Cs4PBr (R-3m), neutral Br vacancy, 24-atom cell, from the pure elements by DFT-LDA (remark: doubtful: it includes the strain energy of another functional's geometry) => E_f 3.91 eV
GaAlNAs (P3m1, No. 156), As_Ga⁰ defect, 36-atom cell, μ_i = μ_i(pure element) by PBE+D3(BJ) (remark: doubtful: it includes the strain energy of another functional's geometry) => E_f 1.65 eV
NbWTe4 (P-6m2, No. 187), Va_Te⁰ defect (next to 3 W), 24-atom cell, μ_i = μ_i(pure element) by rev-vdW-DF2 => E_f 3.18 eV
sulvanite-type copper tantalum selenide (P-43m, No. 215), Va_Se⁰ defect, 32-atom cell, μ_i = μ_i(pure element) by DFT-LDA (remark: doubtful: it includes the strain energy of another functional's geometry) => E_f 4.29 eV
WTiS2Te2 (P-6m2), neutral S-on-W antisite, 24-atom cell, from the pure elements by PBE+D3(BJ) => E_f 1.51 eV
GaAl2As3 (P3m1), neutral Al interstitial, 36-atom cell, from the pure elements by GGA-PBEsol (remark: doubtful: it includes the strain energy of another functional's geometry) => E_f 2.40 eV
ScInN2 (R-3m), neutral N vacancy, 28-atom cell, from the pure elements by GGA-PBE (remark: doubtful: it includes the strain energy of another functional's geometry) => E_f 2.68 eV
SnGeSi4 (Imm2, No. 44), Va_Si⁰ defect (next to 2 Ge and 2 Si), 30-atom cell, μ_i = μ_i(pure element) by SevenNet-l3i5 (machine-learned potential) => E_f 2.33 eV
AgCd2AlTe4 (Pmm2, No. 25), Va_Te⁰ defect (next to 2 Al and 2 Cd), 32-atom cell, μ_i = μ_i(pure element) by GGA-PBE (remark: doubtful: it includes the strain energy of another functional's geometry) => E_f 3.16 eV
bilayer iridate Sr3Ir2O7 (Ccce, No. 68), H_i⁰ defect, 48-atom cell, μ_i = μ_i(pure element) by r²SCAN => E_f 0.19 eV
Ta2Si (ditantalum silicide) (I4/mcm, No. 140), H_i⁰ defect, Ta-rich case, periodic cell with 24 atoms by GGA-PBE (remark: doubtful: it includes the strain energy of another functional's geometry) => E_f 0.11 eV
ordered In0.375Ga0.5Al0.125P (Pm, No. 6), Va_P⁰ defect (site 8 of 8), 32-atom cell, μ_i = μ_i(pure element) by GGA-PBE => E_f 2.66 eV
ZnCd2Se2Te (P3m1, No. 156), Zn_Te⁰ defect, 24-atom cell, μ_i = μ_i(pure element) by r²SCAN (remark: doubtful) => E_f 3.68 eV
TiS2 (titanium disulfide) (P-3m1, No. 164), Ti_i⁰ defect, Ti-rich case, periodic cell with 27 atoms by GGA-PBE (remark: doubtful: it includes the strain energy of another functional's geometry) => E_f -2.44 eV
LiAuO (Cmme, No. 67), Va_O⁰ defect, 24-atom cell, μ_i = μ_i(pure element) by vdW-DF-cx (remark: doubtful: it includes the strain energy of another functional's geometry) => E_f 2.18 eV
Mg6As2BiSb (C2, No. 5), Sb_As⁰ defect (site 1 of 2), 30-atom cell, μ_i = μ_i(pure element) by MACE-MPA-0+D3(BJ) (machine-learned potential) => E_f 0.74 eV
ZnIn2GeO6 (R-3), neutral In-on-Ge antisite, 40-atom cell, from the pure elements by MACE-MPA-0 (machine-learned potential) => E_f 1.76 eV
TiTaNbC3 (P3m1, No. 156), Nb_Ti⁰ defect, 24-atom cell, μ_i = μ_i(pure element) by GGA-PBE => E_f 0.58 eV
LiPdO6Cl (P312), neutral Pd interstitial, 27-atom cell, from the pure elements by PET-OMat-S+D3(BJ) (machine-learned potential) => E_f -2.78 eV
ordered InGa0.5Al0.5O3 (P-6m2, No. 187), Al_i⁰ defect, 30-atom cell, μ_i = μ_i(pure element) by DFT-LDA (remark: doubtful) => E_f 2.25 eV
ScInNb2O8 (P2, No. 3), Va_O⁰ defect (next to 1 In, 1 Nb and 1 Sc), 24-atom cell, μ_i = μ_i(pure element) by GGA-PBEsol => E_f 5.20 eV
TaNb2P3 (P-6m2, No. 187), Va_P⁰ defect (next to 6 Nb), 24-atom cell, μ_i = μ_i(pure element) by vdW-DF-cx (remark: doubtful: it includes the strain energy of another functional's geometry) => E_f 4.47 eV
Mg7SeTe6 (R-3m, No. 166), Va_Mg⁰ defect (site 4 of 4), 42-atom cell, μ_i = μ_i(pure element) by PET-OMat-S (machine-learned potential) => E_f 2.43 eV
ordered Ga0.5Al0.5P (R3m, No. 160), Ga_i⁰ defect, 28-atom cell, μ_i = μ_i(pure element) by r²SCAN (remark: doubtful: it includes the strain energy of another functional's geometry) => E_f 4.26 eV